First-principles data

Calculations on InLiHf2 (space group P4/mmm, #123) with WC yield a formation enthalpy of 0.1 eV per atom.
With DFT-PBEsol, we obtain for CuAuAgSbSe4 (space group P222, #16) a formation enthalpy of 0.1 eV per atom.
With hybrid DFT (HSE06), we obtain for In3AlGa2P5Bi (space group Cm, #8) a formation enthalpy of -0.3 eV per atom.
With rVV10, we obtain for Hf2S2SeTe (space group P3m1, #156) a formation enthalpy of -1.3 eV per atom.